DFT results

## amorphous ternary oxide containing gallium and zinc in a mole ratio of 1 to 1, Ga atom (with a share of the trapped electrons; neighbours O at 1.87, 1.90 and 1.92 Å; nearest metal Zn at 2.32 Å; 4.51 Å from the defect) at interstitial H (charge -1; as a hydroxyl; nearest metals Zn at 2.3 Å, Zn at 2.4 Å, Ga at 2.6 Å, Zn at 2.9 Å and Ga at 2.9 Å)
HSE06 on r2SCAN geometries results
remark: such values missed their lab check; a learned potential made the glass; metals trap two of the electrons; includes a lasting rearrangement of the glass
C_Q (e²qQ/h) of ⁷¹Ga: -26.7 MHz
electric-field-gradient (EFG) asymmetry η: 0.48

## clean Ir(111) single-crystal surface, ordered monolayer of the carboxylic acid C9H18O2 (R-COOH → RCOO* + ½ H2, R = octyl), 3.93 molecules per nm², 1 per cell
BEEF-vdW on rev-vdW-DF2 geometries results
remark: not checked against measurements; a thicker slab probably binds a little more strongly
energy of reaction per attached molecule starting from the unfunctionalised substrate and the gas (negative if downhill): -1.00 eV

## Si-Si bond-cleavage reaction of SiH(NH₂)₂-SiH₃ with HF in aqueous medium (Si-rich silicon nitride cluster model), 3 further explicit waters, etchant at 1 mol/L, associative path
ωB97M-V/SMD//B3LYP-D4 results
remark: this method missed its lab check; probably overstates the barrier, as another protonated group would leave first
in vacuo electronic energy contribution to the free energy of activation at 25 °C: 14.1 kJ mol⁻¹
continuum solvation term of the activation Gibbs energy ΔG‡ at 25 °C: 39.4 kJ mol⁻¹
ΔZPE‡ at 25 °C: 1.1 kJ mol⁻¹
thermal enthalpy component of the free energy barrier at 25 °C: -4.9 kJ mol⁻¹
activation entropy term −TΔS‡ at 25 °C: 10.9 kJ mol⁻¹

## (-111)-oriented monoclinic HfO₂ after surface hydroxylation (2.3 × 10¹⁴ terminal and 2.3 × 10¹⁴ bridging OH groups/cm²), adsorbed product of the step O-Ti(OiPr)3* + H2O → O-Ti(OH)(OiPr)2* + iPrOH (earlier: Ti(OiPr)4 binds at O-H and loses OiPr as iPrOH), coverage 0.76 per nm²
r2SCAN on r2SCAN+rVV10 geometries results
remark: the product may have lower forms
change in the vacuum energy level from the adsorbate-free to the adsorbate-covered surface: -0.71 eV

## niobium trialuminide (NbAl₃) (I4/mmm), D022 structure, in tension along [101], other stresses relaxed
RPBE results
remark: not checked against measurements
nominal tensile strain at the stress maximum: 16.5 %

## non-crystalline In–Ga–Zn oxide with [In]:[Ga]:[Zn] = 1:4:1, O atom (bonded to 2 In and 2 Ga; 2.86 Å from the defect) at an O vacancy (charge +2; the missing O was bonded to 1 In, 1 Ga and 1 Zn; nearest metals Ga at 2.4 Å, Zn at 2.6 Å, In at 2.6 Å, Ga at 2.8 Å and Ga at 2.9 Å)
r²SCAN results
remark: not checked against measurements; a learned potential made the glass; without the cell's charged background, about 0.2 eV higher per unit of positive charge; with the core hole its sign may differ
O 1s binding energy shift without final-state effects, relative to the O average in the defect-free film: 0.47 eV
initial-state O 1s core-level binding energy shift relative to the same atom in the defect-free structure: 0.32 eV

## amorphous SiO₂ surface carrying 4.1 × 10¹⁴ OH/cm², band of the bend of CH bonded to two C and Hf (the 2nd highest in wavenumber of 6 such; one mode per cell) at the reacting site before the step O-H* + (O)2Hf(C5H5)(NMe2)* → (O)3Hf(C5H5)* + HNMe2 (earlier: HfCp(NMe2)3 binds at O-H and loses NMe2 as HNMe2, then the grafted group loses NMe2 as HNMe2 to another O-H), 1.5 nm² cell
PBEsol results
remark: not checked against measurements; one small patch, and a learned potential made the glass; rough, from few k-points
total in-plane IR intensity per cell (both components added): 0.1 km/mol

## P at the coincidence interface of Mo(110) with N-terminated wurtzite AlN(000-1), one solute atom per 0.84 nm², matched at 6:5 surface cells, rotated by 19.5°, AlN strained by 1.4% and -0.6%
PBEsol results
remark: the same calculation in r2SCAN missed its lab check; an idealized interface, with no sites tried inside the AlN; includes a transfer of charge that parted faces wouldn't have
free-surface minus interface segregation energy per solute atom (Rice-Wang, negative = embrittling), with the solute on the AlN fracture surface: -2.46 eV